Simulation summary

At the HSE06 hybrid DFT level, O on As's site next to a vacancy of Ga in zinc-blende GaAs (F-43m) (charge 0, spin 1, about Cs symmetry, nucleus: Ga with 4 As at 2.44 to 2.47 Å, 2.44 Å from the atom with the most spin, mean of 2 alike) (remark: the isotropic part lacks core polarization) shows an isotropic ⁶⁹Ga hyperfine coupling a of -22.9 MHz and an axial ⁶⁹Ga hyperfine coupling b (A∥ = a + 2b) of 1.54 MHz.

According to r2SCAN meta-GGA, an O atom (bonded to 2 In and 2 Zn; 3.83 Å from the defect) at an O vacancy (charge 0; the missing O was bonded to 1 In, 1 Ga and 1 Zn; nearest metals Ga at 1.6 Å, In at 2.4 Å, Zn at 2.5 Å, Zn at 2.8 Å and In at 3.0 Å) in melt-quenched amorphous InGaZnO4 (quench rate 270 K/ps) (remark: not checked against measurements; a learned potential made the glass; it may ionize in a larger cell; with the core hole its sign may differ) has an initial-state O 1s binding-energy shift (relative to its element's mean in the defect-free film) of 0.14 eV and an initial-state O 1s binding-energy shift (relative to the same atom without the defect) of 0.06 eV.

At the HSE06-D3(BJ)//r2SCAN+rVV10 level, the reaction CH3* + H* → CH4(g) (recombinative desorption) at two neighbouring atoms of a step's edge (Si-CH3 and Ge-H) on otherwise H-covered Si(001)-2×1 with unrebonded SB steps (4.73 nm² cell) (remark: not checked against measurements; a state with two lone dangling bonds may have a lower, spin-polarized form; its electronic state is in doubt) shows a reaction energy (to the separated products) of 1.74 eV, a reaction energy (to the adsorbed products, before desorption) of 1.56 eV and a desorption energy of the gaseous product of 0.18 eV.

According to HSE06 on r2SCAN geometries, an O atom (bonded to 1 In and 2 Ga; to 2 In and 2 Ga without the defect; 3.51 Å from the defect) at an O vacancy holding one H (charge +1; as H on metal; the missing O was bonded to 3 In and 1 Ga; nearest metals Ga at 1.8 Å, In at 2.3 Å, In at 2.4 Å, Ga at 3.2 Å and In at 3.3 Å) in non-crystalline In-Ga oxide of metal composition In:Ga = 1:1 (remark: such values missed their lab check; a learned potential made the glass) has a quadrupole coupling C_Q of ¹⁷O of 2.97 MHz.

According to detailed balance with unit sticking on r2SCAN+rVV10//rev-vdW-DF2, SiBr3Cl* on Si-terminated NbSi2(10-12) (remark: the same calculation in rev-vdW-DF2 missed its lab check on binding energies) has a log10 of the desorption rate constant in s⁻¹ (200 °C) of 12.2, a log10 of the desorption rate constant in s⁻¹ (300 °C) of 13.0 and a log10 of the desorption rate constant in s⁻¹ (400 °C) of 13.5.

According to HSE06 hybrid DFT, an O vacancy (charge +1; the missing O was bonded to 1 In, 1 Ga and 1 Zn; nearest metals In at 2.3 Å, Zn at 2.3 Å, Ga at 2.6 Å, Zn at 3.2 Å and Ga at 3.6 Å) in a-InGaZnO (In:Ga:Zn = 1:3:2) (remark: not checked against measurements; a learned potential made the glass; it may ionize in a larger cell) has an energy relative to the mean of the two neighbouring charge states (positive if this form is never stable) of 0.51 eV.

At the DD-RSH-CAM level, the zinc interstitial in monoclinic ordered Ga0.125Al0.875N (Cm) (alloy with ordered site occupancies) (remark: a charge may not be stable; a lower state may be missing; this method missed its lab check) shows a lowest stable charge of -2 e.

At the HSE06 (relaxed in HSE06) level, interstitial O in amorphous In-Ga-Zn oxide (In:Ga:Zn = 10:1:1) (at a site where it rests at charge 0 as a peroxide ion, with O bonded to Ga at 1.87 Å, In at 2.24 Å, and O bonded to In at 2.21 Å, In at 2.30 Å) (remark: a learned potential made the glass; not checked against measurements, and a related check on crystals missed; one site in one model) shows an effective correlation energy U of -1.40 eV.

At the r2SCAN+rVV10//rev-vdW-DF2 level, the conversion of adsorbed CHCCHCCH and adsorbed oxygen into adsorbed CHCCHCC and adsorbed OH on Ru(0001) (remark: the same calculation in rev-vdW-DF2 missed its lab check) shows an activation barrier from the separately adsorbed reactants of 1.92 eV.

According to HSE06 on r2SCAN geometries, SiGe (F-43m) with In on 3.12% of the Ge sites (7.3×10²⁰ cm⁻³) (ordered alloy, periodic array of neutral dopants, at the undoped r2SCAN lattice, no spin-orbit coupling) (remark: this method missed its lab check) has a computed change in the band gap (undoped host with as many holes in jellium) of -0.006 eV, an optical effective mass (undoped host with as many holes in jellium) of 0.321 m_e and a unscreened plasma energy (undoped host with as many holes in jellium) of 1.77 eV.

According to r2SCAN meta-GGA, the silicon–silicon complex (Si_Hf–Si_Hf) in ferroelectric orthorhombic hafnium oxide (charge 0, C1 symmetry, local vibrational mode: the 2nd highest of 2 found about its light atoms, mostly of atoms other than the defect's Si and Si) (remark: less sure, as it changed much in a smaller cell; may lie within the host's longitudinal optical band) has a share of the mode's kinetic energy (on an O 1.78 Å from the defect's Si) of 0.36, a share of the mode's kinetic energy (on an O 1.86 Å from the defect's Si) of 0.28, a share of the mode's kinetic energy (on an O 1.73 Å from the defect's Si) of 0.05 and a share of the mode's kinetic energy (on an O 1.71 Å from the defect's Si) of 0.03.

According to one-shot HSE06 on r2SCAN+rVV10 orbitals and geometries, a substrate-free Hf0.5Zr0.5O2 film 7 cation layers thick, cut parallel to the (011) plane of the non-polar Pbcn crystal (indices in the a, b, c = 4.9, 5.7, 5.2 Å setting, Hf/Zr alternating plane by plane, adsorbate-free) (remark: this method missed its lab check; the k-mesh can miss a band edge) has an ionisation energy (from the bulk band edge, face with the higher vacuum level) of 8.69 eV and an ionisation energy (from the bulk band edge, face with the lower vacuum level) of 8.45 eV.